Calculated properties

orthorhombic SnSe in Pnma, ε_[010] = +2.25%, uniaxial by r²SCAN -> calculated band gap 0.90 eV; vs measured: unstrained SnSe (Pnma): band gap = 0.9 eV (indirect)
corundum-type Ga2O3, ε_biax = +3% in the (0001) plane by optB88-vdW -> calculated band gap 2.13 eV; vs measured: unstrained Ga2O3 (α, corundum, R-3c): band gap = 5.1 eV
Zr2FeSe2S2 in Cm, +1% biaxial strain in the (001) plane by LDA -> calculated band gap 0.00 eV
Ga3Al3AsP5 in P1 by HSE06@PBE -> calculated band gap 2.23 eV